Calculated properties

## α-tin(II) diphosphate, -1.5% biaxial strain in the (001) plane, other dimensions held
MACE-MPA-0 (machine-learned potential) results
strain energy: 1.564 meV atom⁻¹
mean biaxial stress (tension positive): -1.007 GPa

## trigonal Sn2GeSi [No. 156], +2% uniaxial strain along [0001]
GFN1-xTB (tight binding) results
strain energy: 2.846 meV atom⁻¹
uniaxial tensile stress (negative in compression): 1.512 GPa

## B1 titanium monocarbide, at 5 GPa
PBEsol results
remark: without LO-TO splitting
highest Γ-point phonon frequency: 559 1/cm

## tetragonal scandium titanium nitride ScTiN2 [No. 123], at 5 GPa
r2SCAN results
remark: without LO-TO splitting
highest Γ-point phonon frequency: 619 1/cm